First-principles data

HSE06 (relaxed in HSE06) gives F_O in a-InGaZnO4 (cooling rate 270 K/ps) (remark: a learned potential made the glass; not checked against measurements; the sites that gave a value needn't be typical) a standard deviation across sites of the reaction energy ΔE for V_O (q = +2) + ½F2 → filled vacancy (q = +1) at EF = E_CBM of 0.63 eV.